Q: What does DFT-LDA give for a neutral molybdenum vacancy in orthorhombic molybdenum diarsenide (MoAs₂) (space group Cmc2₁) (supercell size: 36 atoms, chemical potential limit: As-rich) (remark: doubtful: it includes the strain energy of another functional's geometry)?
A: The defect formation energy is 1.45 eV.

Task: estimate the SevenNet-0 (machine-learned potential) result for neutral antisite rhodium on the cobalt sublattice (next to 8 Co and 4 Ni) in tetragonal RhCo₂Ni (space group P4mm) (32-atom supercell, referenced to the pure elements).
Answer: defect formation energy 0.27 eV

Q: What does DFT (PBEsol) give for monoclinic TiV₄Cr (space group C2/m)?
A: The V/N is 13.2 Å3/atom.

Q: What does HSE06 hybrid DFT give for a neutral O vacancy (site 1 of 2) in Pb2CoTeO6 (space group C2/m) (30-atom cell)?
A: The theoretical widest band gap in the vicinity of the Fermi level is 2.818 eV, the theoretical energy gap between occupied and unoccupied states is 2.818 eV, the M_tot per cell is 9 μ_B and the largest atomic spin magnetic moment is 2.693 μ_B.

Q: What does r2SCAN meta-GGA give for neutral antisite tellurium on the selenium sublattice in a sheet of ordered InTe₀.₅Se₀.₅ (supercell of 36 atoms) (remark: doubtful)?
A: The ionization potential (IP) is 5.92 eV.

Q: What does DFT (PBEsol) give for a (100)-oriented orthorhombic Mg₂Y₂Cu surface (space group Ibam) (12.7-Å-thick slab)?
A: The DOS within ~0.2 eV of EF is 0.942 states/eV per atom.

Q: What does r2SCAN meta-GGA give for a (100)-oriented tetragonal SrPd₂Si₂ surface (space group I4/mmm) (6.4-Å-thick slab)?
A: The average nearest-neighbor distance is 2.569 Å, the vertical distance between the film's topmost and bottommost nuclei is 4.637 Å and the shortest interatomic contact is 2.365 Å.

Task: estimate the EAM (force field) result for monoclinic TiPtCu₂ (space group P2₁/m).
Answer: V/N 13.6 Å3/atom

Task: estimate the r2SCAN meta-GGA result for a gold substitutional on zinc in tetragonal AgCuZnSnTe₄ (space group I4̄) (site fraction 1/5).
Answer: substitution energy E_sub 0.99 eV

As measured, In2O3 (Ia-3) has an ionisation energy of 8.15 eV.
Q: What does r2SCAN meta-GGA give for a (001) slab of monoclinic indium(III) oxide (In₂O₃) (space group C2/m) (6.6-Å-thick slab)?
A: The ionization potential (IP) is 6.87 eV.

Q: What does rVV10 give for triclinic HgVO₃ (space group P1̄)?
A: The V/N is 14.9 Å3/atom.

Q: What does DFT-LDA give for cubic YSc₃Al₄ (space group Im3̄m) (remark: doubtful: it includes the strain energy of another functional's geometry)?
A: The ΔHf is -0.44 eV atom⁻¹.

Task: estimate the HSE06 hybrid DFT result for a neutral hydrogen interstitial defect in rhombohedral SrAg₂Zn (space group R3m) (32-atom supercell, referenced to the pure elements) (remark: doubtful: it includes the strain energy of another functional's geometry).
Answer: defect formation energy -0.19 eV

Q: What does r2SCAN meta-GGA give for a germanium substitutional on aluminum (next to 4 Al, 2 Ir and 6 Pt) in orthorhombic IrPt₂Al₃ (space group Fmmm) (site fraction 1/12)?
A: The DOS within ~0.4 eV of EF is 0.231 states/eV per atom.

Task: estimate the r2SCAN meta-GGA result for a neutral hydrogen interstitial defect in trigonal LaPbSbO₆ (space group P312) (supercell of 27 atoms).
Answer: maximum displacement of a host atom from its unrelaxed position 0.352 Å

Q: What does DFT (PBEsol) give for PoGa2Se4 (space group I4/m)?
A: The theoretical band gap is 1.22 eV.